First-principles data

DFT (r2SCAN) gives a neutral vacant Cu site in L11 PtCu (R-3m) (Cu-rich growth conditions) an unrelaxed formation energy E_f of 1.06 eV and a change in total magnetization of 0.0 Bohr magnetons.

DFT (r2SCAN) gives a neutral vacant Zn site in MgZn7O8 (Cm) (2a position, fractional coordinates 0.58, 0, 0.67, zinc-rich environment) an unrelaxed formation energy E_f of 6.73 eV and a change in total magnetization of 2 Bohr magnetons.

DFT (r2SCAN) gives a neutral Rb vacancy in RbCuO (I4/mmm) (Rb-rich) an unrelaxed formation energy E_f of 2.77 eV and a change in total magnetization of 1 Bohr magnetons.

DFT (r2SCAN) gives a neutral vacant Ni site in CaMg2Ni9 (R-3m) (6c position, (x, y, z) = (0, 0, 0.33), nickel-rich environment) an unrelaxed formation energy E_f of 0.98 eV and a change in total magnetization of -0.5 Bohr magnetons.